First-principles data

| Crystal | Symmetry | Theory | Remark | net magnetic moment μ [μB/atom] |
|---|---|---|---|---|
| Co15 F16 Li1 O24 Te8 | P1 | r²SCAN+U | the magnetic order is undecided | 0.0 |
| Ge2O3 | R-3 | DFT (r2SCAN) | - | 0.0 |
| Mo1 S2 Ta4 | I4/mmm | r²SCAN+rVV10 | - | 0.0 |
| In2 O7 V2 | Fd-3m | r²SCAN+U | - | 0.2 |
| In4Nb7Mo5O24 | P21/m | DFT (r2SCAN) | - | 0.0 |
| CdTe | P42/mnm | r²SCAN+rVV10 | - | 0.0 |
| yttrium monoarsenide (YAs) | F-43m | hybrid DFT (HSE06) | - | 0.0 |
| C1 Mg4 N4 | Pnma | hybrid DFT (HSE06) | - | 0.0 |
| C14 HoMg2 | - | DFT (r2SCAN) | 4f moments left out | 0.0 |
| Sr2InRuO6 | P21/c | DFT (r2SCAN) | - | 0.0 |
| LiAg3Ti2O6 | C2/m | vdW-DF-cx | - | 0.0 |
| Ca5 N6 Si2 | C2/m | DFT (r2SCAN) | - | 0.0 |
| Ba2Mg2Pd3Ag12 | R-3m | r²SCAN-L | - | 0.0 |
| Ge2 Pd1 | Cmce | DFT-PBEsol | - | 0.0 |
| Hf1 Li2 N3 Sc1 | R3m | DFT (r2SCAN) | - | 0.0 |
| Cs3 N8 O8 Sc8 Zr4 | R-3m | r²SCAN+rVV10 | - | 0.0 |
| ordered Cd0.75Zn0.25O | P-43m | hybrid DFT (HSE06) | - | 0.0 |
| Nb2 O3 Sr1 | I4/mmm | DFT (r2SCAN) | - | 0.0 |
| europium(III) borate (EuBO3) | R-3c | DFT (r2SCAN) | - | 1.2 |
| La3SmNi4 | P3m1 | DFT (r2SCAN) | 4f moments left out | 0.0 |
| Bi1 K1 S1 Te1 | F-43m | r²SCAN+rVV10 | - | 0.0 |
| Al6 Cd4 Te13 | I-43m | r²SCAN+rVV10 | - | 0.0 |
| As1 Ge2 K1 O12 Sr2 Y2 | Ibca | hybrid DFT (HSE06) | - | 0.0 |
| Ga4 P10 Si9 Te3 | P42/mmc | r²SCAN+rVV10 | - | 0.0 |
| C1 N2 Ta1 Ti2 | I4/mmm | DFT (r2SCAN) | - | 0.0 |
| Li1 Mg7 Sc1 Zn1 | P4/nmm | DFT (r2SCAN) | the magnetic order is undecided | 0.1 |
| Ca1 P2 Zr1 | R-3m | DFT (r2SCAN) | - | 0.0 |
| Al3 Be2 Li3 S10 Zn2 | P21 | DFT (r2SCAN) | - | 0.0 |
| scandium sesquiselenide (Sc2Se3) | R-3m | r²SCAN+D4 | - | 0.0 |
| N15 Ti16 | P4/mmm | DFT (r2SCAN) | - | 0.0 |
| Gd1 O4 Pa1 | Pmmn | DFT (r2SCAN) | - | 0.0 |
| Ca2Sc2O5 | Pnma | hybrid DFT (HSE06) | - | 0.0 |